{"formula": "surface-hydroxylated m-HfO₂(1̄11) (2.3 OH_t and 2.3 OH_br per nm²)", "case": "Cl atom (in Cl2HHfO; bonded to Hf) of the adsorbed product of the step O-HfCl3* + H2O → O-HfCl2(OH)* + HCl (earlier: HfCl4 binds at O-H and loses Cl as HCl), θ = 0.76 nm⁻²", "xc": "HSE06 ΔSCF on r2SCAN+rVV10 geometries", "remark": "not checked against measurements; the product may have lower forms", "Cl 2p3/2 core-level shift (CLS) from the line of Cl bound to Hf in gas-phase HfCl₄ [eV]": -2.24}
{"formula": "bare (0001) surface of α-Al₂O₃", "case": "Cl atom (bonded to Si, and to Al of the surface) of intact adsorbed SiHCl3, θ = 0.73 nm⁻²", "xc": "HSE06 ΔSCF on r2SCAN+rVV10 geometries", "remark": "not checked against measurements; at best metastable, as a reacted form is lower; a bond of the surface opens", "Cl 2p3/2 core-level shift (CLS) from the line of Cl bound to Si in gas-phase SiHCl₃ [eV]": -1.68}